First-principles data

free-standing 2H-WSe2 ML with Co at one W site and an H atom adsorbed beside it
functional: r2SCAN+rVV10
remark: not checked against measurements
binding energy (positive if they attract) (between neutral defects): 2.08 eV

free-standing 2H-MoTe2 ML with W at one Mo site and an H atom adsorbed beside it
functional: HSE06
remark: the same atoms are lower as another defect; not checked against measurements
binding energy (positive if they attract) (between neutral defects): 0.01 eV

MoSi2 (I4/mmm), Mo-Si divacancy
functional: RPBE
remark: not checked against measurements; uses lower magnetic states in which it wasn't relaxed; may not be converged with the cell's size
binding energy (positive if they attract) (Si vacancy and Mo vacancy): 0.58 eV

vacancy of In beside an adatom of H in free-standing monolayer InSe
functional: r2SCAN+rVV10
remark: not checked against measurements
binding energy (positive if they attract) (between neutral defects): 2.48 eV

Ga on the Sn site with a neighbouring S vacancy in a free-standing 1T-SnS2 monolayer
functional: rev-vdW-DF2
remark: not checked against measurements
binding energy (positive if they attract) (between neutral defects): 1.42 eV